formula, symmetry, method, ¹¹⁹Sn isomer shift [mm/s]
Ba4SnS5, I4/m, "r2SCAN+rVV10, calibrated", 3.97
lanthanum tin nitride (La₃SnN), #221, "r2SCAN+rVV10, calibrated", 1.76
Pt₆Cu₅Sn intermetallic, #71, "r2SCAN+rVV10, calibrated", 1.20